Ga6N3P2As (P3m1) (+1.2% biaxial strain in the (0001) plane) was studied in PET-OMat-S (machine-learned potential), where its mean atomic volume equals 16.8 Å³ per atom. NdSn2Pb (P4/mmm) was studied in LDA, where its net spin moment equals 0.90 μB per atom.